Calculated properties

| Formula | Case | Theory | Theoretical gap of the thin slab with its surface states (before the step) [eV] | Highest occupied level of the slab (before the step, relative to vacuum) [eV] | Lowest unoccupied level of the slab (before the step, relative to vacuum) [eV] | Theoretical gap of the thin slab with its surface states (at the transition state) [eV] | Theoretical gap of the thin slab with its surface states (after the step, with any gaseous product gone) [eV] | Highest occupied level of the slab (after the step, with any gaseous product gone, relative to vacuum) [eV] |
|---|---|---|---|---|---|---|---|---|
| SiO2(101) (α-cristobalite, 4.9 single silanols/nm²) | reaction O-Sn(NMe2)2(OH)* + H2O → O-Sn(NMe2)(OH)2* + HNMe2 (co-reactant's ligand exchange; following O-H* + Sn(NMe2)4 → O-Sn(NMe2)3* + HNMe2 and then O-Sn(NMe2)3* + H2O → O-Sn(NMe2)2(OH)* + HNMe2; the grafted Sn is bonded to one O of the surface), calculated in a cell of 1.63 square nanometers | HSE06-D3(BJ)//r2SCAN+rVV10 | 4.64 | -6.27 | -1.64 | 4.17 | 4.51 | -6.60 |